Computed values

Task: estimate the r2SCAN result for the (11-20) surface of Na2Li2CaBi2 (space group R-3m) (4.9 Å film).
Answer: E_surf 0.48 J m-2